r2SCAN meta-GGA predicts that Zr₂NbSi₂ (C2/m) has a calculated density of 6.01 g/cc, a decomposition energy (negative if stable) of 145 meV atom⁻¹, a cohesive energy of 6.19 eV per atom and a N(E_F) of 0.37 per eV per atom.

rev-vdW-DF2 predicts that bismuth selenoiodide (P-3m1) has a magnetization M of 0.0 μB/atom.

r2SCAN+U predicts that PrFeGe₂O₇ (P2₁/c) has a formation energy of -2.3 eV per atom.

r2SCAN, from the Fermi surface gives MnAl₂ (C2/c) a mean plasma energy ħω_p of 2.97 eV.

r2SCAN meta-GGA predicts that CuAg₅ (P4/nmm) has an incompressibility of 109 GPa.

HSE06 hybrid DFT predicts that La₂Zr₂O₅SeS (Cmcm) has a computed minimum direct band gap of 2.94 eV and a computed fundamental gap including spin–orbit effects of 2.85 eV.

HSE06 hybrid DFT predicts that TaO(AsO₄) (P4/n) has a formation energy of -2.1 eV per atom.

r2SCAN+rVV10 predicts that MgZn₂As₂ (P-3m1) has a modulus of elasticity in shear of 37 GPa and an E of 96 GPa.

r2SCAN meta-GGA gives BaSrPdTiO₆ (F-43m) a magnetization M of 0.0 μB/atom.

r2SCAN meta-GGA predicts that LiTlO (Pnma) has a formation energy of -1.2 eV per atom.

r2SCAN+U+rVV10 gives CaMg₅Ni₂O₈ (I4/mmm) a highest magnetic moment on any atom of 1.66 μ_B, a saturation magnetization of 0.00 T and a min(E_non-FM) − E_FM of -124 meV per magnetic atom.

r2SCAN meta-GGA predicts that ZrNbGa₄ (Pmmm) has a magnetization M of 0.0 μB/atom.

r2SCAN meta-GGA gives the (0001) surface of Hf₂Re₃Al (P6₃/mmc) (remark: on (0001), with the saddle 0.90 eV below the gas) a r2SCAN activation energy for H₂O dissociation from the gas phase of 0.00 eV.

r2SCAN meta-GGA gives Na2Li2Rh4Pd8Ge3Si3 (C2/m) a calculated density of 8.60 g/cc, a decomposition energy (negative if stable) of 125 meV atom⁻¹, a cohesive energy of 4.41 eV per atom and a N(E_F) of 0.24 per eV per atom.

r2SCAN meta-GGA predicts that the (001) surface of Zn₂PtO₄ (Cm) (remark: may be polar) has a surface energy per unit area of 1.6 J m-2.

r2SCAN+rVV10 predicts that the neutral Zr vacancy (V_Zr) in Zr₁₅Ag₂Hg₂Sb (R-3m) (under zirconium-rich conditions) has a formation energy of 1.9 eV.

r2SCAN+U predicts that ilmenite-type magnesium titanate has a modulus of elasticity in shear of 96 GPa and an E of 243 GPa.

r2SCAN+rVV10 predicts that orthorhombic dicalcium stannide has a magnetization M of 0.0 μB/atom.

r2SCAN meta-GGA gives Co₂Be₃Si (P4mm) a calculated density of 5.29 g/cc, a decomposition energy (negative if stable) of 83 meV atom⁻¹, a cohesive energy of 4.50 eV per atom and a N(E_F) of 0.27 per eV per atom.

r2SCAN meta-GGA gives Rb(As4O6)(BF4) (F-43m) a cell volume per atom of 18 Å^3/atom.

r2SCAN+rVV10 gives CsTaMoSe2S2 (Pmm2) (no spin) a cell volume per atom of 25 Å^3/atom.

r2SCAN meta-GGA predicts that the (001) surface of Sc₂Rh₃Al₉ (C2/c) has a surface energy per unit area of 1.8 J m-2.

HSE06 with spin-orbit coupling predicts that SbSiTe₃ (R-3) has an E_g,dir − E_g (HSE06+SOC) of 0.00 eV and a HSE06 band gap reduction due to spin-orbit coupling of 0.26 eV.

r2SCAN meta-GGA gives the (001) surface of K₂Ti₃O₇ (P2₁/m) a surface energy per unit area of 0.3 J m-2.